First-principles data

Q: What does MACE-MPA-0 (machine-learned potential) give for HfOS<sub>3</sub>Zr [#74] (Imm2 atomic arrangement with 36% mixed pairs)?
A: The highest zone-centre vibration of the computed cell is 459.6 cm⁻¹ and the energy relative to the Amm2 order is 62.14 meV/atom.

Task: estimate the DFT (PBEsol) result for ZnO [R-3m] (on the lattice of NiO).
Answer: highest zone-centre vibration of the computed cell 584.0 cm⁻¹

Q: What does SevenNet-l3i5 (machine-learned potential) give for ordered SrHf<sub>0.5</sub>Ti<sub>0.5</sub>O<sub>3</sub> [#127]?
A: The highest zone-centre vibration of the computed cell is 808.9 cm⁻¹ and the energy relative to the I4/m order is -3.368 meV/atom.

Q: What does DFT (PBE) give for MgO?
A: The highest zone-centre vibration of the computed cell is 542.3 cm⁻¹.

Q: What does DFT (PBEsol) give for ordered Ba<sub>0.5</sub>Sr<sub>0.5</sub>Zr<sub>0.5</sub>Ti<sub>0.5</sub>O<sub>3</sub> [#131]?
A: The highest zone-centre vibration of the computed cell is 811.0 cm⁻¹ and the energy relative to the F-43m order is -1.952 meV/atom.

Q: What does MACE-MPA-0 (machine-learned potential) give for FeO<sub>4</sub>Sb [#65] (ε = +2.4% along [010], all other strain components zero)?
A: The highest zone-centre vibration of the computed cell is 636.8 cm⁻¹, the energy relative to the unstrained cell is 4.734 meV/atom and the uniaxial stress, positive in tension is 5.249 GPa.

Task: estimate the PET-OMat-S (machine-learned potential) result for NiGa4 [I4/mmm].
Answer: highest zone-centre vibration of the computed cell 245.2 cm⁻¹

Q: What does SevenNet-l3i5 (machine-learned potential) give for FePd [#166] (remark: not the ground state)?
A: The highest zone-centre vibration of the computed cell is 537.8 cm⁻¹.

Q: What does SevenNet-l3i5 (machine-learned potential) give for ClCoN<sub>2</sub>Zr [#22] (remark: doubtful)?
A: The highest zone-centre vibration of the computed cell is 735.3 cm⁻¹.

Task: estimate the PBE+U result for cubic perovskite potassium zinc fluoride.
Answer: highest zone-centre vibration of the computed cell 536.2 cm⁻¹